{"formula": "4H-silicon carbide", "case": "C_i–Sc_Si, at a cubic (k) Si lattice site, total spin moment 0 μB in the -1 charge state and 1 μB in the -2 charge state", "xc": "DD-r2SCAN", "remark": "such values missed their lab check", "free-to-bound emission linewidth at 0 K (hole capture in charge state -2) [eV]": 0.42}
{"formula": "Ba4Zr3O10 member of the Ruddlesden-Popper homologous series", "case": "(001) film, in-plane biaxial strain of -2%, s.g. Cmce", "xc": "DFT-PBEsol", "remark": "not checked against measurements; the Ruddlesden-Popper cell can't hold tilts that may lower it", "lowest optical phonon frequency at q = 0 (34-atom cell, no non-analytic correction) [1/cm]": 52, "highest optical phonon frequency at q = 0 (34-atom cell, no non-analytical correction) [1/cm]": 810}
{"formula": "otherwise clean AlAs(110) surface", "case": "reaction C2H5* + H* → C2H6(g) (recombinative desorption) at two top atoms that face each other across a trough (Al-C2H5 and As-H), cell cross-section 1.36 nm² parallel to the surface", "xc": "transition-state theory on r2SCAN+rVV10", "remark": "this method missed its lab check on barriers", "log10 of the rate coefficient for crossing the barrier, in s⁻¹, at 400 °C": 5.9, "log10 of the rate coefficient for crossing the barrier, in s⁻¹, at 550 °C": 7.1, "log10 of the rate coefficient for crossing the barrier, in s⁻¹, at 700 °C": 7.9}
{"formula": "gaseous MnCp(CO)(OH2)", "case": "name: aqua(carbonyl)(cyclopentadienyl)manganese", "xc": "ωB97M-V//ωB97X-D3(BJ)", "remark": "a ground state's spin is unsure", "C 2p contribution to the hole orbital after ionisation without geometry relaxation [%]": 40, "Mn 3d contribution to the hole orbital after ionisation without geometry relaxation [%]": 36, "O 2p contribution to the hole orbital after ionisation without geometry relaxation [%]": 19, "weight of the vertical-ionisation hole orbital outside the span of the occupied free-atom shells [%]": 5, "rms radius of the orbital vacated by ionization without geometry relaxation [Å]": 1.6}
{"formula": "Mo2C", "sg": "Pbcn", "case": "La migration by the vacancy mechanism, on Mo's site, paired with a vacancy of Mo, axes a < c < b", "xc": "optB86b-vdW on r2SCAN geometries", "remark": "not checked against measurements; activation energies built on it missed their lab check", "energy barrier for migration parallel to [20-1] [eV]": 4.76, "upper-bound activation energy for migration in three dimensions [eV]": 4.90, "highest transition-state energy among the impurity hops, referenced to the ground-state impurity–vacancy complex [eV]": 3.84}
{"formula": "the gas-phase dissociative electron attachment e⁻ + TeCl(OSiMe3) → TeCl⁻ + OSiMe3", "xc": "r2SCAN-D4//ωB97X-D3(BJ)", "remark": "not checked against measurements", "thermodynamic threshold (T = 0 K) [eV]": 0.44}
{"formula": "gas-phase dissociation Cr(CO)5(CNMe)⁻ (in loosely held pieces) → Cr(CO)5⁻ + CNMe", "case": "CNMe: methyl isocyanide", "xc": "ωB97M-V//ωB97X-D3(BJ)", "remark": "not checked against measurements", "0 K dissociation energy [eV]": 0.35}
{"formula": "HfSiO4", "sg": "I41/amd", "case": "F on O's site next to interstitial H, charge -1, spin 1/2, about C1 symmetry, nucleus: Si with 1 H at 1.47 Å, 3 O at 1.65 to 1.67 Å and 1 F at 1.98 Å, 3.59 Å from the atom with the most spin", "xc": "r2SCAN on HSE06 geometries", "remark": "this charge is never the stable one", "Voronoi atomic spin population ρ [electrons]": 0.021}